compound & case & theory & remark & result \\
\hline
Nb(110) with a terrace F coverage of 3.3 nm⁻² & etch step *NbF3 + *F → NbF4(g) (the Nb is an adatom, and takes F from the terrace), surface unit cell of 1.23 nm² & rev-vdW-DF2//r2SCAN+rVV10 & not checked against measurements; the initial surface has a lower form; the open-shell product is less sure & reaction energy (to the separated products) 3.20 eV \\
amorphous HfO2 with 6.7 OH per nm² & reaction O-[C6H11]* + HfCp(NMe2)3 → O-Hf(C5H5)(NMe2)2* + [C6H11]NMe2 (HfCp(NMe2)3 = (cyclopentadienyl)tris(dimethylamido)hafnium) at a full inhibitor layer of 3-hexyne (bound by hexyne + H* → C6H11*; 2.5 per nm²), 1.19 nm² cell & ωB97M-V//r2SCAN+rVV10 & not checked against measurements; one patch of a glass that a learned potential made; the separated products may be too high & reaction energy (from the separated reactants to the separated products) -0.38 eV \\
the reaction CNCO* → CN* + CO* on Co(0001) & - & RPBE//rev-vdW-DF2 & not checked against measurements & reaction energy (each species adsorbed separately) -0.66 eV \\
hydrogenated a-SiCN containing 39 atom % H (Si36N22C28H54 supercell) & reaction Si-C + NH3 → Si-NH2 + H-C of one molecule with one Si-C bond, representative scissile bond of 1.85 Å, attacked Si center bearing 1 N and 3 C, departing C bearing 1 H and 3 Si, angled 104°, 111° and 116° from that bond & r2SCAN on r2SCAN+rVV10 geometries & the same calculation in r2SCAN+rVV10 missed its lab check on reaction energies; the glass is a bond-switching model; other bonds change too & reaction energy (from the free gas and the empty glass, negative if favourable) 1.90 eV \\
amorphous AlN & reaction Al-N + HF → Al-F + H-N of one molecule with one Al-N bond, mean over 3 typical bonds & r2SCAN+rVV10 & this method missed its lab check on reaction energies; a learned potential made the glass; the search is unsure in glasses with a metal; many such bonds gave no path; at some sites the attacked bond doesn't fully break & reaction energy (from the free gas and the empty glass, negative if favourable) -0.12 eV \\
amorphous Ta2O5 with 4.7 OH/nm² & reaction O-H* + Mo(cht)(CO)3 → O-Mo(CO)3(cht·H)* (Mo(cht)(CO)3 = tricarbonyl(cycloheptatriene)molybdenum), 1.27 nm² surface unit cell & optB88-vdW//r2SCAN+rVV10 & not checked against measurements; one patch of a glass that a learned potential made; the slab has a lower form & reaction energy (from the separated reactants to the adsorbed products) -1.02 eV \\
amorphous Al2O3 with 7.2 OH/nm² & reaction SiMe3(OMe) → SiMe3* + OMe* (SiMe3(OMe) = methoxytrimethylsilane), 1.11 nm² surface unit cell & rev-vdW-DF2//r2SCAN+rVV10 & not checked against measurements; one patch of a glass that a learned potential made; the product is barely a minimum; the slab has a lower form & reaction energy (from the separated reactants to the adsorbed products) 0.07 eV \\
reaction tmeda* → CH3N(CH2)CH2CH2N(CH3)CH3* + H* on Al/Co-terminated CoAl(110) & tmeda: tetramethylethylenediamine & RPBE//rev-vdW-DF2 & not checked against measurements & reaction energy (each species adsorbed separately) -0.19 eV \\